DFT results

Crystal	Symmetry	Case	Theory	Remark	Fermi velocity averaged over the Fermi surface [×10⁵ m/s]
Ga1 Zr1	I4_1/amd, No. 141	at the r2SCAN equilibrium geometry	r2SCAN	-	4.24
AuCu3-type ScIn3	Pm-3m, No. 221	at the r2SCAN equilibrium geometry	LAK	-	8.86
Cs1 O6 Te2	Fd-3m, No. 227	at the r2SCAN equilibrium geometry	r2SCAN	its Fermi surface is small, so slight doping could change this greatly	6.25
Ca2 Ir2 Si1	C2/c, No. 15	r2SCAN-optimized geometry with lattice parameters b < c < a	r2SCAN	-	4.95
Ge3 Li1 Sr2	Pnnm, No. 58	at the r2SCAN equilibrium geometry, lattice constants ordered c < a < b	r²SCAN+SOC	-	5.57
C15 LaNi2	Fd-3m	r2SCAN structure	r²SCAN+SOC	-	4.25
A15 Zr3Au	Pm-3n, No. 223	at the r2SCAN equilibrium geometry	r2SCAN	-	3.86
Hg1 Sn1 Sr1	P6_3mc, No. 186	at the r2SCAN equilibrium geometry	LAK	its Fermi surface is small, so slight doping could change this greatly	6.45